Relaxed structures from a DFT study of Ir(CH2CHCH2)(CO)3 adsorbed on Ir(100)

They can include metastable forms and reference structures, such as a clean host or a free molecule. Learned potentials proposed many of the starting structures, and made any amorphous part.

A slab (C6H5Ir126O3), relaxed in rev-vdW-DF2 with the first 75 atoms held:
140
Lattice="13.643 0 0 0 13.643 0 0 0 25" pbc="T T F"
Ir 0 0 6
Ir 2.729 0 6
Ir 5.457 0 6
Ir 8.186 0 6
Ir 10.914 0 6
Ir 0 2.729 6
Ir 2.729 2.729 6
Ir 5.457 2.729 6
Ir 8.186 2.729 6
Ir 10.914 2.729 6
Ir 0 5.457 6
Ir 2.729 5.457 6
Ir 5.457 5.457 6
Ir 8.186 5.457 6
Ir 10.914 5.457 6
Ir 0 8.186 6
Ir 2.729 8.186 6
Ir 5.457 8.186 6
Ir 8.186 8.186 6
Ir 10.914 8.186 6
Ir 0 10.914 6
Ir 2.729 10.914 6
Ir 5.457 10.914 6
Ir 8.186 10.914 6
Ir 10.914 10.914 6
Ir 1.364 1.364 7.929
Ir 4.093 1.364 7.929
Ir 6.822 1.364 7.929
Ir 9.55 1.364 7.929
Ir 12.279 1.364 7.929
Ir 1.364 4.093 7.929
Ir 4.093 4.093 7.929
Ir 6.822 4.093 7.929
Ir 9.55 4.093 7.929
Ir 12.279 4.093 7.929
Ir 1.364 6.822 7.929
Ir 4.093 6.822 7.929
Ir 6.822 6.822 7.929
Ir 9.55 6.822 7.929
Ir 12.279 6.822 7.929
Ir 1.364 9.55 7.929
Ir 4.093 9.55 7.929
Ir 6.822 9.55 7.929
Ir 9.55 9.55 7.929
Ir 12.279 9.55 7.929
Ir 1.364 12.279 7.929
Ir 4.093 12.279 7.929
Ir 6.822 12.279 7.929
Ir 9.55 12.279 7.929
Ir 12.279 12.279 7.929
Ir 0 0 9.859
Ir 2.729 0 9.859
Ir 5.457 0 9.859
Ir 8.186 0 9.859
Ir 10.914 0 9.859
Ir 0 2.729 9.859
Ir 2.729 2.729 9.859
Ir 5.457 2.729 9.859
Ir 8.186 2.729 9.859
Ir 10.914 2.729 9.859
Ir 0 5.457 9.859
Ir 2.729 5.457 9.859
Ir 5.457 5.457 9.859
Ir 8.186 5.457 9.859
Ir 10.914 5.457 9.859
Ir 0 8.186 9.859
Ir 2.729 8.186 9.859
Ir 5.457 8.186 9.859
Ir 8.186 8.186 9.859
Ir 10.914 8.186 9.859
Ir 0 10.914 9.859
Ir 2.729 10.914 9.859
Ir 5.457 10.914 9.859
Ir 8.186 10.914 9.859
Ir 10.914 10.914 9.859
Ir 1.363 1.361 11.807
Ir 4.093 1.363 11.809
Ir 6.825 1.369 11.804
Ir 9.551 1.365 11.811
Ir 12.275 1.365 11.805
Ir 1.362 4.082 11.795
Ir 4.097 4.089 11.802
Ir 6.824 4.093 11.807
Ir 9.549 4.09 11.803
Ir 12.273 4.089 11.8
Ir 1.358 6.814 11.809
Ir 4.082 6.836 11.838
Ir 6.815 6.827 11.816
Ir 9.549 6.82 11.81
Ir 12.277 6.824 11.819
Ir 1.374 9.538 11.835
Ir 9.551 9.549 11.808
Ir 12.279 9.546 11.823
Ir 6.817 9.559 11.817
Ir 1.371 12.278 11.81
Ir 4.104 12.278 11.813
Ir 6.837 12.293 11.791
Ir 9.554 12.283 11.802
Ir 12.279 12.279 11.805
Ir 4.089 9.546 11.858
Ir 2.73 0.024 13.621
Ir 5.469 0.005 13.623
Ir 8.188 0.002 13.628
Ir 10.915 0 13.628
Ir 13.637 0.008 13.626
Ir 2.728 2.73 13.625
Ir 5.458 2.722 13.626
Ir 8.187 2.729 13.628
Ir 10.914 2.73 13.627
Ir 13.641 2.727 13.625
Ir 2.723 5.426 13.615
Ir 5.459 5.429 13.622
Ir 13.633 5.43 13.613
Ir 8.191 5.451 13.627
Ir 10.912 5.453 13.627
Ir 8.206 8.187 13.625
Ir 10.903 8.184 13.632
Ir 5.489 10.949 13.643
Ir 8.191 10.925 13.623
Ir 10.905 10.917 13.626
Ir 13.617 10.932 13.617
Ir 0.009 8.176 13.68
Ir 2.679 10.987 13.749
Ir 2.678 8.135 13.752
Ir 5.521 8.136 13.751
Ir 4.132 9.597 15.609
C 0.519 8.13 15.748
C 2.578 11.005 15.747
H 2.093 6.641 15.845
C 5.455 7.993 15.762
C 1.948 7.736 15.868
H 13.471 7.384 16.172
H 0.311 9.126 16.165
O 5.907 7.339 16.632
O 1.968 11.498 16.628
C 2.816 8.41 16.86
C 5.043 10.479 16.991
H 3.451 7.718 17.423
H 2.28 9.094 17.529
O 5.619 11.033 17.82

A slab (C6H5Ir126O3), relaxed in rev-vdW-DF2 with the first 75 atoms held:
140
Lattice="13.643 0 0 0 13.643 0 0 0 25" pbc="T T F"
Ir 0 0 6
Ir 2.729 0 6
Ir 5.457 0 6
Ir 8.186 0 6
Ir 10.914 0 6
Ir 0 2.729 6
Ir 2.729 2.729 6
Ir 5.457 2.729 6
Ir 8.186 2.729 6
Ir 10.914 2.729 6
Ir 0 5.457 6
Ir 2.729 5.457 6
Ir 5.457 5.457 6
Ir 8.186 5.457 6
Ir 10.914 5.457 6
Ir 0 8.186 6
Ir 2.729 8.186 6
Ir 5.457 8.186 6
Ir 8.186 8.186 6
Ir 10.914 8.186 6
Ir 0 10.914 6
Ir 2.729 10.914 6
Ir 5.457 10.914 6
Ir 8.186 10.914 6
Ir 10.914 10.914 6
Ir 1.364 1.364 7.929
Ir 4.093 1.364 7.929
Ir 6.822 1.364 7.929
Ir 9.55 1.364 7.929
Ir 12.279 1.364 7.929
Ir 1.364 4.093 7.929
Ir 4.093 4.093 7.929
Ir 6.822 4.093 7.929
Ir 9.55 4.093 7.929
Ir 12.279 4.093 7.929
Ir 1.364 6.822 7.929
Ir 4.093 6.822 7.929
Ir 6.822 6.822 7.929
Ir 9.55 6.822 7.929
Ir 12.279 6.822 7.929
Ir 1.364 9.55 7.929
Ir 4.093 9.55 7.929
Ir 6.822 9.55 7.929
Ir 9.55 9.55 7.929
Ir 12.279 9.55 7.929
Ir 1.364 12.279 7.929
Ir 4.093 12.279 7.929
Ir 6.822 12.279 7.929
Ir 9.55 12.279 7.929
Ir 12.279 12.279 7.929
Ir 0 0 9.859
Ir 2.729 0 9.859
Ir 5.457 0 9.859
Ir 8.186 0 9.859
Ir 10.914 0 9.859
Ir 0 2.729 9.859
Ir 2.729 2.729 9.859
Ir 5.457 2.729 9.859
Ir 8.186 2.729 9.859
Ir 10.914 2.729 9.859
Ir 0 5.457 9.859
Ir 2.729 5.457 9.859
Ir 5.457 5.457 9.859
Ir 8.186 5.457 9.859
Ir 10.914 5.457 9.859
Ir 0 8.186 9.859
Ir 2.729 8.186 9.859
Ir 5.457 8.186 9.859
Ir 8.186 8.186 9.859
Ir 10.914 8.186 9.859
Ir 0 10.914 9.859
Ir 2.729 10.914 9.859
Ir 5.457 10.914 9.859
Ir 8.186 10.914 9.859
Ir 10.914 10.914 9.859
Ir 1.369 1.356 11.82
Ir 4.099 1.369 11.826
Ir 6.823 1.377 11.815
Ir 9.554 1.363 11.807
Ir 12.274 1.37 11.801
Ir 1.368 4.087 11.818
Ir 4.099 4.085 11.824
Ir 6.823 4.098 11.808
Ir 9.551 4.098 11.804
Ir 12.278 4.097 11.808
Ir 1.361 6.82 11.809
Ir 4.087 6.822 11.809
Ir 6.823 6.821 11.803
Ir 9.548 6.822 11.811
Ir 12.274 6.821 11.802
Ir 6.82 9.549 11.809
Ir 9.552 9.545 11.805
Ir 12.278 9.546 11.805
Ir 1.376 9.561 11.829
Ir 4.089 9.556 11.828
Ir 1.356 12.263 11.807
Ir 4.081 12.277 11.834
Ir 6.82 12.282 11.808
Ir 9.549 12.277 11.806
Ir 12.272 12.276 11.798
Ir 2.721 0.01 13.642
Ir 8.222 -0.001 13.617
Ir 8.19 2.738 13.627
Ir 10.904 2.731 13.625
Ir 13.605 2.727 13.62
Ir 2.727 5.473 13.63
Ir 5.461 5.463 13.628
Ir 8.186 5.458 13.629
Ir 10.913 5.458 13.628
Ir 13.637 5.465 13.628
Ir 2.727 8.173 13.629
Ir 5.459 8.176 13.629
Ir 8.184 8.184 13.629
Ir 10.915 8.185 13.627
Ir 13.64 8.184 13.627
Ir 5.478 10.89 13.625
Ir 8.192 10.908 13.625
Ir 10.91 10.914 13.625
Ir 13.615 10.915 13.618
Ir 10.927 13.642 13.624
Ir 13.639 13.636 13.62
Ir 5.476 2.749 13.665
Ir 2.705 10.927 13.729
Ir 5.538 13.586 13.747
Ir 2.658 2.771 13.756
Ir 4.09 1.33 15.586
C 5.762 0.002 15.709
C 2.368 2.466 15.743
C 2.366 11.055 15.9
H 1.318 11.319 16.088
H 2.613 10.018 16.167
C 3.333 12.005 16.339
H 4.36 11.626 16.413
O 1.613 2.776 16.595
O 6.386 13.223 16.617
C 3.098 13.325 16.833
H 2.044 13.607 16.934
C 4.855 2.358 16.967
H 3.693 13.525 17.733
O 5.328 3.019 17.784
